Computed values

- fragmentation of adsorbed SiF2CH3 into CH3 and SiF2 adspecies on Si-terminated NiSi2(111): RPBE//rev-vdW-DF2 (remark: not checked against measurements) ΔE_rxn (species adsorbed separately) 0.29 eV
- clean Mo(110) surface, H2O adsorbed on a full inhibitor layer of acetic acid (bound by AcOH → C2H3O* + O* + ½ H2; 3.9 per nm²), 1.54 nm² of surface per supercell: RPBE//r2SCAN+rVV10 (remark: r2SCAN+rVV10 missed its lab check on layers' densities and losses) E_ads of the molecule (negative = bound) -0.06 eV
- CsAgCl3 [I4/mmm], r2SCAN structure: r2SCAN + Boltzmann transport with a constant relaxation time (remark: this method missed its lab check on Hall coefficients for a constant mean free path; without dispersion, so weakly bound layers or chains may lie too far apart; the mean Hall coefficient's sign depends on the scattering that is assumed; so anisotropic that a polycrystal's value can lie far from the mean) ordinary R_H at 295 K (H ∥ a, low-field limit, negative if electron-like) 27.2 ×10⁻¹⁰ m³/C, ordinary weak-field Hall coefficient at 295 K with the field along the c axis (negative for electron-like carriers) -30.4 ×10⁻¹⁰ m³/C, orientationally averaged weak-field ordinary Hall coefficient at 295 K 8.00 ×10⁻¹⁰ m³/C
- bare Ru(0001), surface Ru atom (bonded to 9 Ru, and to N and Ti of the adsorbate; 0.1 Å above the adsorbate-free surface's top heavy atom; one of 2 alike) beside the adsorbed product of the step Ti(NMe2)4 → Ti(NMe2)3* + NMe2*, coverage 0.99 per nm²: r2SCAN on r2SCAN+rVV10 geometries (remark: the product may have lower forms) ground-state QTAIM charge of Ru 0.02 e, final-state partial charge on Ru from Bader analysis, including the charge of the core hole -0.25 e
- reaction Mo(CH3C(CH2)(CH3)N)((CH3)3CN)(N(CH3)2)2* → Mo((CH3)3CN)(N(CH3)2)2* + CH3C(CH2)(CH3)N* on Si-terminated tetragonal MoSi2(112): harmonic transition-state theory on rev-vdW-DF2 (remark: this method missed its lab check on barriers; the surface itself rearranges; the barrier may be far too high, as the path may not begin at the reactant's lowest pose) log10 of the reverse rate constant in s⁻¹ at 300 °C, per site at unit coverages -16.5
- bare NiSi(010), in the setting Pnma, whose b is the shortest axis: RPBE (remark: the thin slab distorts; the surface is metastable, as it has a lower form) vacuum work function 4.65 eV
- bixbyite indium oxide [Ia-3], complex of Ga on the In site and a missing O atom, charge +2, on the In site with 6 O at 2.13 to 2.23 Å, atom: O with 1 Ga at 1.96 Å and 3 In at 2.14 to 2.41 Å, 2.0 Å from the defect: r2SCAN ΔSCF (remark: such values missed their lab check) change in oxygen 1s binding energy from its perfect-crystal value 1.06 eV, initial-state O 1s binding-energy shift with respect to the pristine crystal 1.21 eV, screening contribution to the O 1s binding-energy shift with respect to the pristine crystal -0.15 eV
- β-silicon nitride, Nb on the Si site, direction-averaged, q = +1, n_def = 1e20 cm⁻³, carrier-phonon scattering not included: r2SCAN + T-matrix and Boltzmann transport (remark: this method missed its lab check on dopants that give free carriers; the defect's scattering is probably a little low; may not be converged in the phonon mesh; this method makes the pure crystal's conductivity far too high) κ_L at 200 K 105 W/m·K, κ_L at 400 K 61.5 W/m·K, κ_L at 600 K 44.9 W/m·K